Compound & Space group & System & Functional & Lattice constant a [angstrom] & Cell parameter along the c axis [angstrom] & ⟨d$_{NN}$⟩ (dopant site, 4-fold coordination) [angstrom] & ΔV/V (per-atom volumes) [%] \\
\hline
ordered BeS$_{0.5}$Se$_{0.5}$ & P-4m2, No. 115 & tellurium substitutional on sulfur (Te$_\text{S}$), substituted fraction x = 1/16 & HSE06 & 3.553 & 5.023 & 2.358 & 1.494 \\